Calculated properties

compound & symmetry & system & functional & remark & E_f [eV per atom] & observed \\
\hline
Cu1 Ir2 Zr1 & P4/mmm, tetragonal & - & vdW-DF-cx & doubtful: it includes the strain energy of another functional's geometry & -0.56 & - \\
Nb1 Pt1 Si1 & Pnma, orthorhombic & - & GGA-PBEsol & - & -0.88 & - \\
wolframite-type InVO4 & P2/c & - & r²SCAN & - & -2.26 & - \\
Ni2 Pd1 & P-3m1, trigonal & - & GGA-PBEsol & - & 0.08 & - \\
3R-niobium disulfide & - & - & RPA@r2SCAN & - & -1.23 & NbS2 (phase not stated): formation enthalpy = -356 kJ/mol (298.15 K) \\
MgHgCd2Se4 & P2221 & 2 + 2 superlattice & rSCAN & - & -0.80 & - \\
Hf1 In1 N1 Zr1 & P2/m, monoclinic & 1/1 SL & GGA-PBEsol & - & -1.18 & - \\
FeIr4ZnGa2 & P4/mmm & - & SevenNet-l3i5 (machine-learned potential) & doubtful: it relaxed to a cell whose proportions differ from the given one's by over 8% & -0.27 & - \\
ordered VCuAl0.5In0.5 & P4mm, tetragonal & 1/1 SL & optB88-vdW & doubtful: it includes the strain energy of another functional's geometry & -0.04 & - \\
Ni1 Pt4 Ru1 & Amm2, orthorhombic & - & HSE & doubtful: it includes the strain energy of another functional's geometry & -0.11 & - \\
Ag1 Au1 Cd1 Cu1 Sc4 & R-3m, rhombohedral & 2/2 SL & SevenNet-0 (machine-learned potential) & - & -0.44 & - \\
ordered Hf0.5Ti0.5Ir & Pmma, orthorhombic & 4/4 SL & SevenNet-l3i5 (machine-learned potential) & - & -0.88 & - \\
LaAlSe2 & Pm & - & GGA-PBEsol & - & -1.39 & - \\
Cu1 Ga1 Hf1 & P63/mmc, hexagonal & - & LDA & - & -0.42 & - \\
D03 Fe3Ga & Fm-3m, cubic & - & GGA-PBEsol & - & -0.12 & - \\
Ti4AlGaO2 & P-3m1 & 2 + 2 superlattice & LDA & doubtful: it includes the strain energy of another functional's geometry & -1.73 & - \\
Fe1 Ni4 Pd1 & P-3m1, trigonal & 2/2 SL & GGA-PBEsol & doubtful & 0.05 & - \\
Fe1 Ni2 Pt1 & I-4m2, tetragonal & - & OFR2 & doubtful: it includes the strain energy of another functional's geometry & -0.15 & - \\
Li2Au2SeS & C2/m & 2 + 2 superlattice & HSE & - & -0.74 & - \\
C1 Hf4 & Pm-3m, cubic & - & SCAN & doubtful: it includes the strain energy of another functional's geometry & -0.30 & - \\
Nb2C & P-3m1 & - & GGA-PBEsol & - & -0.56 & Nb2C (phase not stated): formation enthalpy = -45.4 kcal/mol, or -0.656 eV/atom (298 K) \\
Cu3 Rh1 & I4/mmm, tetragonal & - & GGA-PBEsol & - & 0.06 & - \\
ordered Ta0.5Nb0.5Cr2 & F-43m, cubic & - & OFR2 & - & -0.05 & - \\
ordered CsBa0.5Sr0.5Sb & Pmma, orthorhombic & 2/2 SL & mBEEF & doubtful: it includes the strain energy of another functional's geometry & -0.91 & - \\